Calculated properties

η-MgZn2 [P6_3/mmc]
functional: AM05
remark: doubtful
density of states within about 0.4 eV of the Fermi energy: 0.269 states/eV per atom